First-principles data

IrRuNi2Si4 (Pm)
functional: GGA-PBEsol
volume: 12.8 Å3/atom

MoAg (#65), [001] axis strained uniaxially by -1%
functional: GGA-PBE
lowest zone-center optical phonon frequency (negative if imaginary): 70.36 cm-1